A substitutional C impurity at the Li site in LiNbO3-type LiTaO3 was studied in DD-RSH-CAM (remark: this charge state isn't settled), where its distance from the C atom to its nearest neighbour, O (charge +3) equals 1.29 Å, its displacement of the C atom from the lattice site (charge +3) equals 0.60 Å, its distance from the C atom to its nearest neighbour, O (charge +1) equals 1.15 Å and its displacement of the C atom from the lattice site (charge +1) equals 0.60 Å.

A substitutional C impurity at the Y site in cubic Y2O3 (on the 24d site with 6 O neighbours at a mean 2.28 Å) was studied in HSE06 hybrid DFT, where its distance from the C atom to its nearest neighbour, O (charge -3) equals 1.49 Å and its displacement of the C atom from the lattice site (charge -3) equals 2.26 Å.

Within HSE06 hybrid DFT, the C interstitial in t-ZrO2 is found to have a distance from the C atom to its nearest neighbour, O (charge +4) of 1.37 Å, a distance from the C atom to its nearest neighbour, O (charge +2) of 1.28 Å and a distance from the C atom to its nearest neighbour, O (charge 0) of 1.43 Å.

Within DD-RSH-CAM, a substitutional C impurity at the Pb site in tetragonal PbTiO3 (remark: this charge state isn't settled) is found to have a distance from the C atom to its nearest neighbour, O (charge +2) of 1.26 Å, a displacement of the C atom from the lattice site (charge +2) of 1.54 Å, a distance from the C atom to its nearest neighbour, O (charge -2) of 1.24 Å and a displacement of the C atom from the lattice site (charge -2) of 2.48 Å.

A substitutional C impurity at the O site in cubic perovskite SrTiO3 was studied in DD-RSH-CAM, where its distance from the C atom to its nearest neighbour, O (charge +4) equals 1.26 Å, its displacement of the C atom from the lattice site (charge +4) equals 1.04 Å, its distance from the C atom to its nearest neighbour, Ti (charge -2) equals 1.87 Å and its displacement of the C atom from the lattice site (charge -2) equals 0.12 Å.

Within DD-RSH-CAM, a substitutional C impurity at the O site in cubic Sc2O3 [No. 206] (remark: this charge state isn't settled) is found to have a distance from the C atom to its nearest neighbour, O (charge +4) of 1.28 Å, a displacement of the C atom from the lattice site (charge +4) of 2.04 Å, a distance from the C atom to its nearest neighbour, O (charge +2) of 1.33 Å, a displacement of the C atom from the lattice site (charge +2) of 0.96 Å, a distance from the C atom to its nearest neighbour, O (charge +1) of 1.44 Å and a displacement of the C atom from the lattice site (charge +1) of 0.79 Å.

Within r2SCAN meta-GGA, the C interstitial in ZnO is found to have a distance from the C atom to its nearest neighbour, O (charge +4) of 1.28 Å, a distance from the C atom to its nearest neighbour, O (charge +2) of 1.28 Å and a distance from the C atom to its nearest neighbour, O (charge +1) of 1.22 Å.

Within DD-RSH-CAM, a substitutional C impurity at the Ti site in anatase TiO2 (remark: this charge state isn't settled) is found to have a distance from the C atom to its nearest neighbour, O (charge +4) of 1.26 Å, a displacement of the C atom from the lattice site (charge +4) of 1.21 Å, a distance from the C atom to its nearest neighbour, O (charge +3) of 1.25 Å, a displacement of the C atom from the lattice site (charge +3) of 1.19 Å, a distance from the C atom to its nearest neighbour, O (charge 0) of 1.26 Å and a displacement of the C atom from the lattice site (charge 0) of 1.19 Å.

The C interstitial in YAG (Y3Al5O12) [No. 230] was studied in r2SCAN meta-GGA, where its distance from the C atom to its nearest neighbour, O (charge +4) equals 1.26 Å, its distance from the C atom to its nearest neighbour, O (charge +2) equals 1.33 Å, its distance from the C atom to its nearest neighbour, O (charge +1) equals 1.34 Å, its distance from the C atom to its nearest neighbour, O (charge -1) equals 1.40 Å and its distance from the C atom to its nearest neighbour, O (charge -2) equals 1.52 Å.

The C interstitial in ζ-Nb2O5 was studied in DD-RSH-CAM, where its distance from the C atom to its nearest neighbour, O (charge +4) equals 1.26 Å, its distance from the C atom to its nearest neighbour, O (charge +3) equals 1.26 Å and its distance from the C atom to its nearest neighbour, O (charge 0) equals 1.19 Å.

Within DD-RSH-CAM, the C interstitial in monoclinic WO3 [No. 14] (remark: this charge state isn't settled) is found to have a distance from the C atom to its nearest neighbour, O (charge +4) of 1.25 Å and a distance from the C atom to its nearest neighbour, O (charge +3) of 1.25 Å.

A substitutional C impurity at the O site in MgAl2O4 spinel [No. 227] was studied in HSE06 hybrid DFT (remark: this charge state isn't settled), where its distance from the C atom to its nearest neighbour, O (charge +4) equals 1.28 Å, its displacement of the C atom from the lattice site (charge +4) equals 1.54 Å, its distance from the C atom to its nearest neighbour, O (charge +3) equals 1.42 Å, its displacement of the C atom from the lattice site (charge +3) equals 1.34 Å, its distance from the C atom to its nearest neighbour, Mg (charge +1) equals 2.16 Å and its displacement of the C atom from the lattice site (charge +1) equals 0.20 Å.

C on O's site in HfO2 [Pca21] (on the 4a site with 4 Hf + 3 O neighbours at a mean 2.33 Å) was studied in HSE06 hybrid DFT (remark: this charge state isn't settled), where its distance from the C atom to its nearest neighbour, O (charge +1) equals 1.44 Å, its displacement of the C atom from the lattice site (charge +1) equals 0.45 Å, its distance from the C atom to its nearest neighbour, Hf (charge -1) equals 2.13 Å, its displacement of the C atom from the lattice site (charge -1) equals 0.10 Å, its distance from the C atom to its nearest neighbour, Hf (charge -2) equals 2.07 Å and its displacement of the C atom from the lattice site (charge -2) equals 0.05 Å.

Within r2SCAN meta-GGA, C on Li's site in ferroelectric LiNbO3 [R3c] (remark: this charge state isn't settled) is found to have a distance from the C atom to its nearest neighbour, O (charge +3) of 1.30 Å, a displacement of the C atom from the lattice site (charge +3) of 0.70 Å, a distance from the C atom to its nearest neighbour, O (charge +1) of 1.41 Å and a displacement of the C atom from the lattice site (charge +1) of 1.99 Å.